Simulation summary

With r²SCAN, we obtain for Be4S3O (P-43m) (remark: without LO-TO splitting) a top optical phonon of 713 cm-1.